{"formula": "2H-molybdenum diselenide", "sg": "P63/mmc", "xc": "r2SCAN with spin–orbit coupling", "remark": "The undoped crystal's own electrons and holes change the coefficient by 10 μV/K or more up to 10¹⁸ per cm³ at 900 K, and the second set's often at heavier doping and lower temperature too. Those values hang on the gap, and on giving electrons and holes the same relaxation time. r2SCAN usually makes a gap too narrow. HSE06 gives these bands a gap of 1.46 eV", "intrinsic carrier density at 600 K [per cm³]": 5.3e+15, "intrinsic carrier density at 900 K [per cm³]": 3.4e+17}
{"formula": "Ag2HgGeTe4", "sg": "I-4", "xc": "r2SCAN with spin–orbit coupling", "remark": "The undoped crystal's own electrons and holes change the coefficient by 10 μV/K or more up to 10¹⁹ per cm³ at 300 K, up to 10¹⁹ at 600 K and up to 10²⁰ at 900 K, and the second set's often at heavier doping and lower temperature too. Those values, of which some even have their sign reversed, hang on the gap, and on giving electrons and holes the same relaxation time. r2SCAN usually makes a gap too narrow. HSE06 gives these bands a gap of 0.33 eV", "intrinsic carrier density at 300 K [per cm³]": 7.2e+17, "intrinsic carrier density at 600 K [per cm³]": 4.3e+18, "intrinsic carrier density at 900 K [per cm³]": 1.6e+19}
{"formula": "ordered Ba3As0.5P1.5", "sg": "R3", "xc": "r2SCAN with spin–orbit coupling", "remark": "The undoped crystal's own electrons and holes change the coefficient by 10 μV/K or more up to 10¹⁸ per cm³ at 900 K, and the second set's often at heavier doping and lower temperature too. Those values hang on the gap, and on giving electrons and holes the same relaxation time. r2SCAN usually makes a gap too narrow. HSE06 gives these bands a gap of 1.43 eV", "intrinsic carrier density at 900 K [per cm³]": 1.6e+17}
{"formula": "AgCd2GaS4", "sg": "I-42m", "xc": "r2SCAN with spin–orbit coupling", "intrinsic carrier density at 900 K [per cm³]": 8.4e+15}